{"compound": "ZnBe3Se4", "space_group": "Pmn21, No. 31", "method": "r2SCAN+rVV10", "minimum interband spacing to the next-higher band over near-edge electron states [eV]": 0.24, "electron effective mass in the lightest direction [m_0]": 0.40, "maximum directional electron effective mass [m_0]": 0.53, "splitting between the spin-up and spin-down conduction band minima [eV]": 0.00, "vertical energy gap from the conduction band edge to the next band up [eV]": 0.55, "smallest separation ΔE_min to the next band for near-edge hole states [eV]": 0.00}
{"compound": "In5O5(OH)Cl4", "space_group": "P21/m", "method": "r2SCAN+rVV10", "mean atomic volume [Å^3/atom]": 17.4}
{"compound": "PaON", "space_group": "Pnma, No. 62", "system": "carbon incorporated on the nitrogen sublattice (C_{N})", "method": "the study of a defect (r2SCAN, along one configuration coordinate)", "room-temperature linewidth of the acceptor emission band [eV]": 0.39, "Huang–Rhys parameter S of the defect center": 7.4}
{"compound": "Ni3In2Sb", "space_group": "P6/mmm, No. 191", "method": "r2SCAN", "mean atomic volume [Å^3/atom]": 17.0}
{"compound": "HfTi2TaVC5", "space_group": "Cm, No. 8", "method": "r2SCAN", "mean atomic volume [Å^3/atom]": 10.6}
{"compound": "Co3Ni2Pt", "space_group": "C2", "system": "(010) surface, slab: large", "method": "r2SCAN", "energy of oxygen adsorption with the regularized-restored SCAN (r²SCAN) functional [eV]": -0.31}
{"compound": "Ca4CdO5", "space_group": "R-3m, No. 166", "method": "HSE06", "mean atomic volume [Å^3/atom]": 13.6}
{"compound": "NaBe6Sc4Si12O36", "space_group": "P6/m, No. 175", "method": "r2SCAN", "remark": "the magnetic order is undecided", "maximum local magnetic moment [μB]": 0.12, "magnetization [T]": 0.02, "absolute spin polarisation at the Fermi level [%]": 100}